Computed values

At the DFT (PBE) level, the (100) facet of Rh5Ir (#12) (13.3 Å film) shows a near-Fermi-level density of states (DOS, window half-width ≈ 0.2 eV) of 1.428 states/eV per atom.

According to DFT (LDA), a sheet of Bi2Te2S (R-3m) (3 layers) has a directionally averaged hole effective mass (harmonic mean) of 0.186 mₑ.

At the MACE-MPA-0 (machine-learned potential) level, AlGaIn2O6 (#8) shows an average volume per atom of 12.5 Å³ per atom.

According to PBE+D3(BJ), a sheet of 1T-platinum diselenide (#164) (2 layers) has a valence band maximum below the vacuum level of 4.80 eV.